Calculated properties

| Crystal | System | Functional | Remark | Result |
|---|---|---|---|---|
| pristine (100) surface of TiN | reaction Mo(NtBu)2(NMe2)2 → Mo(NtBu)2(NMe2)* + NMe2* (Mo(NtBu)2(NMe2)2 = bis(tert-butylimido)bis(dimethylamido)molybdenum) at a full inhibitor layer of butanethiol (bound by BuSH → C4H9S* + ½ H2; 5.6 per nm²), 1.78 nm² cell, gas at 10 Pa | transition-state theory on optB88-vdW//r2SCAN+rVV10 | not checked against measurements; a surface atom is drawn up, over an unknown barrier; from a constrained structure, not a true saddle; its electronic state is in doubt; the final products' energy is unknown; the reference layer relaxed to a lower form; with estimated vibrations | log10(net TOF / s⁻¹) at 150 °C, without competing reactions -70.5; log10(net TOF / s⁻¹) at 250 °C, without competing reactions -58.4; log10(net TOF / s⁻¹) at 350 °C, without competing reactions -50.2 |
| clean copper (111) surface | reaction C6H6N* + H2 → aniline + H* at a full inhibitor layer of aniline (bound by aniline → C6H6N* + ½ H2; 5.4 per nm²), 1.48 nm² cell, gas at 10 Pa | transition-state theory on r2SCAN+rVV10 | this method missed its lab check on layers' densities and losses; a higher saddle may lie on the way; the loss may only thin the layer | log10(net TOF / s⁻¹) at 150 °C, without competing reactions -4.6; log10(net TOF / s⁻¹) at 250 °C, without competing reactions -3.2; log10(net TOF / s⁻¹) at 350 °C, without competing reactions -2.3; log10(net TOF / s⁻¹) at 450 °C, without competing reactions -1.6 |
| clean ruthenium (0001) surface | reaction [C4H10O3P]H* + RuCp2 → [C4H10O3P]Ru(C5H5)* + CpH (RuCp2 = bis(cyclopentadienyl)ruthenium) at a full inhibitor layer of butylphosphonic acid (bound by BuPO3H2 → PC4H10O3* + ½ H2; 5.7 per nm²), 1.57 nm² cell, gas at 10 Pa | transition-state theory on r2SCAN+rVV10 | not checked against measurements; from a constrained structure, not a true saddle; the final products' energy is unknown; the reference layer relaxed to a lower form; with estimated vibrations | log10(net TOF / s⁻¹) at 150 °C, without competing reactions -85.5; log10(net TOF / s⁻¹) at 250 °C, without competing reactions -69.2; log10(net TOF / s⁻¹) at 350 °C, without competing reactions -58.1 |
| clean tungsten (110) surface | reaction [C2H3O2]* + Hf(NEtMe)4 → NEtMe* + [C2H3O2]Hf(NEtMe)3* (Hf(NEtMe)4 = tetrakis(ethylmethylamido)hafnium) at a full inhibitor layer of acetic acid (bound by AcOH → C2H3O2* + ½ H2; 7.4 per nm²), less one molecule per cell,, 1.48 nm² cell, gas at 10 Pa | transition-state theory on optB88-vdW//r2SCAN+rVV10 | not checked against measurements; from a constrained structure, not a true saddle; the final products' energy is unknown; with estimated vibrations | log10(net TOF / s⁻¹) at 150 °C, without competing reactions -50.4; log10(net TOF / s⁻¹) at 250 °C, without competing reactions -42.1; log10(net TOF / s⁻¹) at 350 °C, without competing reactions -36.5 |